At the r2SCAN+rVV10 level, Na2O2·2H2O (C2/m) shows a volume of 8.5 Å³ per atom.

According to r²SCAN, ThCr2Si2-type BaRu2As2 has a volume of 21.5 Å³ per atom.